{"compound": "C₈H₁₂CdN₆O₄S₂", "space_group": "No. 14", "method": "r2SCAN+rVV10 shifted to the HSE06 gap", "direct absorption edge (α = 1 μm⁻¹) [eV]": 4.19, "calculated absorption edge offset above E_g [eV]": 0.17, "direct absorption edge (α = 10 μm⁻¹) [eV]": 4.30, "direct absorption coefficient at 589 nm [per μm]": 0.00, "theoretical maximum power conversion efficiency of a 0.5 μm thick solar cell from direct absorption [%]": 0.0}
{"compound": "K₃Al₂Sb₃ (potassium aluminum antimonide)", "space_group": "No. 63", "method": "r2SCAN+rVV10 shifted to the HSE06 gap", "long-wavelength index of refraction": 2.87, "ion-clamped dielectric constant": 8.22, "refractive index n (λ = 589 nm)": 3.34, "optical birefringence (λ → ∞)": 0.578, "double refraction for 589 nm light": 0.609, "direct absorption edge (α = 1 μm⁻¹) [eV]": 1.13}
{"compound": "CmPt₂", "space_group": "No. 227", "method": "r²SCAN", "ΔH_f (incl. SOC) [eV per atom]": -1.101, "DOS at the Fermi level (SOC included) [per eV per atom]": 0.35}
{"compound": "CaPdSn₆ intermetallic", "space_group": "No. 38", "method": "r²SCAN", "calcium 3d density of states at the Fermi energy per eV per calcium atom": 0.31, "palladium 4d density of states at the Fermi energy per eV per palladium atom": 0.18, "tin 5s density of states at the Fermi energy per eV per tin atom": 0.067, "tin 5p density of states at the Fermi energy per eV per tin atom": 0.38}
{"compound": "Ho₂Fe₁₇C₃ (holmium iron carbide)", "space_group": "No. 166", "method": "r²SCAN", "holmium 5d density of states at the Fermi energy per eV per holmium atom": 0.49, "iron 3d density of states at the Fermi energy per eV per iron atom": 0.41, "carbon 2p density of states at the Fermi energy per eV per carbon atom": 0.60}
{"compound": "antiferroelectric KCN", "method": "r²SCAN", "mean net atomic charge of K from Bader analysis [e]": 0.87, "mean net atomic charge of C from Bader analysis [e]": 0.70, "mean net atomic charge of N from Bader analysis [e]": -1.57}
{"compound": "YSc3Ni4", "space_group": "R-3m", "method": "r²SCAN", "Y 4d orbital occupancy per atom": 2.4, "band center ε_4d − E_F of occupied Y states [eV]": -2.21, "Sc 3d orbital occupancy per atom": 1.9, "band center ε_3d − E_F of occupied Sc states [eV]": -2.12, "Ni 3d orbital occupancy per atom": 8.9, "band center ε_3d − E_F of occupied Ni states [eV]": -1.99}
{"compound": "Tl₂AcBiS₄ (thallium actinium bismuth sulfide)", "space_group": "No. 10", "method": "r2SCAN+rVV10 shifted to the HSE06 gap", "calculated absorption edge offset above E_g [eV]": 0.60, "direct absorption edge (α = 10 μm⁻¹) [eV]": 2.59, "direct absorption coefficient at 589 nm [per μm]": 2.4, "theoretical maximum power conversion efficiency of a 0.5 μm thick solar cell from direct absorption [%]": 17.3}